Relaxed structures from a DFT study of Al(N(CH3)2)Br adsorbed on Al-terminated D023-ZrAl3(110)

They can include metastable forms and reference structures, such as a clean host or a free molecule. Learned potentials proposed many of the starting structures, and made any amorphous part.

A slab (Al67BrC2H6NZr18), relaxed in rev-vdW-DF2 with the first 48 atoms held:
95
Lattice="12.1265 0 0 -0.2084 12.1247 0 0 0 25" pbc="T T F"
Al 6.063 0 6
Al 0.993 1.01 6
Al 8.05 2.021 6
Al 2.979 3.031 6
Al 10.036 4.042 6
Al 4.966 5.052 6
Al -0.104 6.062 6
Al 6.952 7.073 6
Al 1.882 8.083 6
Al 8.938 9.094 6
Al 3.869 10.104 6
Al 10.925 11.114 6
Al 3.529 0.505 7.417
Zr 10.662 1.439 7.417
Zr 5.437 2.602 7.417
Al 0.444 3.537 7.417
Al 7.502 4.546 7.417
Zr 2.508 5.481 7.417
Zr 9.41 6.644 7.417
Al 4.416 7.579 7.417
Al 11.474 8.588 7.417
Zr 6.481 9.523 7.417
Zr 1.256 10.685 7.417
Al 8.389 11.62 7.417
Al 6.063 0 8.834
Al 0.993 1.01 8.834
Al 8.05 2.021 8.834
Al 2.979 3.031 8.834
Al 10.036 4.042 8.834
Al 4.966 5.052 8.834
Al -0.104 6.062 8.834
Al 6.952 7.073 8.834
Al 1.882 8.083 8.834
Al 8.938 9.094 8.834
Al 3.869 10.104 8.834
Al 10.925 11.114 8.834
Zr 3.451 0.581 10.25
Al 10.584 1.516 10.25
Al 5.515 2.525 10.25
Zr 0.522 3.46 10.25
Zr 7.423 4.623 10.25
Al 2.43 5.558 10.25
Al 9.488 6.567 10.25
Zr 4.495 7.502 10.25
Zr 11.396 8.665 10.25
Al 6.403 9.599 10.25
Al 1.334 10.608 10.25
Zr 8.467 11.543 10.25
Al 8.05 2.016 11.586
Al 10.038 4.043 11.575
Al -0.104 6.051 11.636
Al 1.875 8.083 11.57
Al 3.87 10.106 11.585
Al 5.853 12.121 11.585
Al 1.005 1.027 11.725
Al 2.959 3.02 11.723
Al 4.973 5.062 11.712
Al 6.939 7.065 11.709
Al 8.964 9.114 11.741
Al 10.913 11.103 11.719
Zr 5.436 2.588 13.048
Zr 9.416 6.613 13.049
Zr 1.268 10.686 13.048
Zr 10.651 1.442 13.059
Zr 2.506 5.501 13.056
Zr 6.489 9.517 13.068
Al 11.46 8.611 13.319
Al 3.46 0.574 13.422
Al 0.474 3.526 13.422
Al 7.4 4.605 13.36
Al 4.485 7.521 13.394
Al 8.456 11.56 13.401
Al 8.034 2.013 14.241
Al 9.979 3.992 14.206
Al 1.944 8.111 14.206
Al 3.881 10.116 14.238
Al 5.856 12.121 14.241
Al 0.006 6.122 14.431
Al 0.994 1.032 14.55
Al 2.954 3.033 14.547
Al 4.964 5.058 14.535
Al 6.926 7.087 14.552
Al 8.949 9.095 14.586
Al 10.917 11.071 14.55
Al 9.689 6.417 15.77
N 11.553 6.305 16.365
H 11.777 8.419 16.473
H 11.524 4.198 16.694
C -0.09 7.521 17.055
C 11.887 5.117 17.184
H 1.008 7.49 17.179
H 0.854 5.03 17.305
Br 8.34 6.21 17.662
H 11.575 7.603 18.054
H 11.417 5.188 18.179

A slab (Al67BrC2H6NZr18), relaxed in rev-vdW-DF2 with the first 48 atoms held:
95
Lattice="12.1265 0 0 -0.2084 12.1247 0 0 0 25" pbc="T T F"
Al 6.063 0 6
Al 0.993 1.01 6
Al 8.05 2.021 6
Al 2.979 3.031 6
Al 10.036 4.042 6
Al 4.966 5.052 6
Al -0.104 6.062 6
Al 6.952 7.073 6
Al 1.882 8.083 6
Al 8.938 9.094 6
Al 3.869 10.104 6
Al 10.925 11.114 6
Al 3.529 0.505 7.417
Zr 10.662 1.439 7.417
Zr 5.437 2.602 7.417
Al 0.444 3.537 7.417
Al 7.502 4.546 7.417
Zr 2.508 5.481 7.417
Zr 9.41 6.644 7.417
Al 4.416 7.579 7.417
Al 11.474 8.588 7.417
Zr 6.481 9.523 7.417
Zr 1.256 10.685 7.417
Al 8.389 11.62 7.417
Al 6.063 0 8.834
Al 0.993 1.01 8.834
Al 8.05 2.021 8.834
Al 2.979 3.031 8.834
Al 10.036 4.042 8.834
Al 4.966 5.052 8.834
Al -0.104 6.062 8.834
Al 6.952 7.073 8.834
Al 1.882 8.083 8.834
Al 8.938 9.094 8.834
Al 3.869 10.104 8.834
Al 10.925 11.114 8.834
Zr 3.451 0.581 10.25
Al 10.584 1.516 10.25
Al 5.515 2.525 10.25
Zr 0.522 3.46 10.25
Zr 7.423 4.623 10.25
Al 2.43 5.558 10.25
Al 9.488 6.567 10.25
Zr 4.495 7.502 10.25
Zr 11.396 8.665 10.25
Al 6.403 9.599 10.25
Al 1.334 10.608 10.25
Zr 8.467 11.543 10.25
Al 6.065 0.003 11.585
Al 8.048 2.018 11.585
Al 10.042 4.041 11.57
Al -0.105 6.074 11.636
Al 1.88 8.081 11.575
Al 3.868 10.108 11.586
Al 1.005 1.022 11.719
Al 2.954 3.011 11.741
Al 4.98 5.06 11.709
Al 6.945 7.062 11.712
Al 8.959 9.105 11.723
Al 10.913 11.098 11.725
Zr 10.65 1.439 13.048
Zr 2.502 5.512 13.049
Zr 6.482 9.537 13.049
Zr 5.428 2.608 13.068
Zr 9.412 6.624 13.056
Zr 1.266 10.683 13.059
Al 0.457 3.515 13.32
Al 3.461 0.565 13.401
Al 7.433 4.604 13.393
Al 4.518 7.52 13.359
Al 11.444 8.6 13.421
Al 8.458 11.551 13.422
Al 6.062 0.005 14.241
Al 8.038 2.01 14.238
Al 9.974 4.015 14.205
Al 1.939 8.133 14.205
Al 3.884 10.113 14.241
Al 11.913 6.005 14.432
Al 6.954 7.067 14.535
Al 8.964 9.092 14.547
Al 1.001 1.054 14.55
Al 2.968 3.031 14.586
Al 4.992 5.039 14.552
Al 10.924 11.094 14.55
Al 2.23 5.706 15.77
N 0.367 5.824 16.366
H 0.138 3.709 16.48
H 0.403 7.931 16.694
C 12.004 4.611 17.057
H 10.905 4.646 17.175
C 0.039 7.014 17.185
H 11.072 7.104 17.308
Br 3.584 5.912 17.661
H 0.332 4.532 18.06
H 0.509 6.941 18.179

A slab (Al67BrC2H6NZr18), relaxed in rev-vdW-DF2 with the first 48 atoms held:
95
Lattice="12.1265 0 0 -0.2084 12.1247 0 0 0 25" pbc="T T F"
Al 6.063 0 6
Al 0.993 1.01 6
Al 8.05 2.021 6
Al 2.979 3.031 6
Al 10.036 4.042 6
Al 4.966 5.052 6
Al -0.104 6.062 6
Al 6.952 7.073 6
Al 1.882 8.083 6
Al 8.938 9.094 6
Al 3.869 10.104 6
Al 10.925 11.114 6
Al 3.529 0.505 7.417
Zr 10.662 1.439 7.417
Zr 5.437 2.602 7.417
Al 0.444 3.537 7.417
Al 7.502 4.546 7.417
Zr 2.508 5.481 7.417
Zr 9.41 6.644 7.417
Al 4.416 7.579 7.417
Al 11.474 8.588 7.417
Zr 6.481 9.523 7.417
Zr 1.256 10.685 7.417
Al 8.389 11.62 7.417
Al 6.063 0 8.834
Al 0.993 1.01 8.834
Al 8.05 2.021 8.834
Al 2.979 3.031 8.834
Al 10.036 4.042 8.834
Al 4.966 5.052 8.834
Al -0.104 6.062 8.834
Al 6.952 7.073 8.834
Al 1.882 8.083 8.834
Al 8.938 9.094 8.834
Al 3.869 10.104 8.834
Al 10.925 11.114 8.834
Zr 3.451 0.581 10.25
Al 10.584 1.516 10.25
Al 5.515 2.525 10.25
Zr 0.522 3.46 10.25
Zr 7.423 4.623 10.25
Al 2.43 5.558 10.25
Al 9.488 6.567 10.25
Zr 4.495 7.502 10.25
Zr 11.396 8.665 10.25
Al 6.403 9.599 10.25
Al 1.334 10.608 10.25
Zr 8.467 11.543 10.25
Al 8.044 2.024 11.586
Al 10.035 4.046 11.588
Al 12.02 6.059 11.59
Al 1.892 8.08 11.586
Al 3.867 10.116 11.571
Al 5.851 12.121 11.594
Al 1.013 1.029 11.722
Al 2.967 3.015 11.726
Al 4.977 5.058 11.718
Al 6.938 7.052 11.728
Al 8.954 9.106 11.722
Al 10.927 11.114 11.695
Zr 10.655 1.459 13.043
Zr 2.491 5.48 13.046
Zr 6.46 9.532 13.05
Zr 1.274 10.672 13.048
Zr 5.446 2.586 13.06
Zr 9.41 6.652 13.076
Al 4.454 7.503 13.334
Al 3.481 0.547 13.434
Al 0.506 3.475 13.409
Al 7.448 4.583 13.376
Al 8.488 11.535 13.353
Al 11.405 8.661 13.461
Al 6.093 0.013 14.244
Al 8.057 2.014 14.239
Al 10.037 4.053 14.243
Al 12.019 6.062 14.245
Al 1.871 8.069 14.238
Al 3.829 10.073 14.235
Al 1.008 1.026 14.545
Al 2.968 3.018 14.549
Al 4.977 5.068 14.537
Al 6.944 7.011 14.516
Al 10.96 11.143 14.484
Al 8.971 9.095 14.703
Al 6.455 9.534 15.79
H 8.479 11.604 16.472
N 8.254 9.489 16.578
H 8.187 7.436 17.141
C 8.665 10.778 17.176
H 9.743 10.77 17.421
Br 4.909 9.622 17.534
C 8.501 8.405 17.557
H 9.576 8.342 17.797
H 8.099 10.969 18.104
H 7.936 8.587 18.487

A slab (Al67BrC2H6NZr18), relaxed in rev-vdW-DF2 with the first 48 atoms held:
95
Lattice="12.1265 0 0 -0.2084 12.1247 0 0 0 25" pbc="T T F"
Al 6.063 0 6
Al 0.993 1.01 6
Al 8.05 2.021 6
Al 2.979 3.031 6
Al 10.036 4.042 6
Al 4.966 5.052 6
Al -0.104 6.062 6
Al 6.952 7.073 6
Al 1.882 8.083 6
Al 8.938 9.094 6
Al 3.869 10.104 6
Al 10.925 11.114 6
Al 3.529 0.505 7.417
Zr 10.662 1.439 7.417
Zr 5.437 2.602 7.417
Al 0.444 3.537 7.417
Al 7.502 4.546 7.417
Zr 2.508 5.481 7.417
Zr 9.41 6.644 7.417
Al 4.416 7.579 7.417
Al 11.474 8.588 7.417
Zr 6.481 9.523 7.417
Zr 1.256 10.685 7.417
Al 8.389 11.62 7.417
Al 6.063 0 8.834
Al 0.993 1.01 8.834
Al 8.05 2.021 8.834
Al 2.979 3.031 8.834
Al 10.036 4.042 8.834
Al 4.966 5.052 8.834
Al -0.104 6.062 8.834
Al 6.952 7.073 8.834
Al 1.882 8.083 8.834
Al 8.938 9.094 8.834
Al 3.869 10.104 8.834
Al 10.925 11.114 8.834
Zr 3.451 0.581 10.25
Al 10.584 1.516 10.25
Al 5.515 2.525 10.25
Zr 0.522 3.46 10.25
Zr 7.423 4.623 10.25
Al 2.43 5.558 10.25
Al 9.488 6.567 10.25
Zr 4.495 7.502 10.25
Zr 11.396 8.665 10.25
Al 6.403 9.599 10.25
Al 1.334 10.608 10.25
Zr 8.467 11.543 10.25
Al 8.044 2.024 11.586
Al 10.036 4.046 11.588
Al 12.02 6.059 11.59
Al 1.892 8.08 11.585
Al 3.867 10.116 11.572
Al 5.852 12.121 11.594
Al 1.013 1.029 11.722
Al 2.967 3.015 11.726
Al 4.977 5.058 11.718
Al 6.937 7.052 11.727
Al 8.954 9.106 11.722
Al 10.927 11.114 11.695
Zr 10.655 1.459 13.043
Zr 2.491 5.48 13.046
Zr 1.274 10.672 13.048
Zr 5.446 2.586 13.06
Zr 9.409 6.652 13.075
Zr 6.46 9.531 13.051
Al 4.453 7.503 13.334
Al 3.481 0.547 13.435
Al 0.506 3.475 13.409
Al 7.448 4.582 13.376
Al 8.488 11.535 13.353
Al 11.405 8.661 13.46
Al 6.093 0.012 14.245
Al 8.057 2.013 14.239
Al 10.036 4.053 14.243
Al 12.018 6.062 14.245
Al 1.87 8.068 14.238
Al 3.829 10.073 14.235
Al 1.007 1.026 14.545
Al 2.968 3.018 14.549
Al 4.977 5.067 14.537
Al 6.943 7.009 14.514
Al 10.96 11.143 14.483
Al 8.972 9.094 14.701
Al 6.456 9.528 15.792
H 8.479 11.594 16.481
N 8.259 9.478 16.575
H 8.204 7.421 17.123
C 8.669 10.764 17.18
H 9.747 10.757 17.423
C 8.51 8.389 17.547
Br 4.915 9.62 17.541
H 9.586 8.332 17.788
H 8.104 10.948 18.11
H 7.944 8.561 18.478
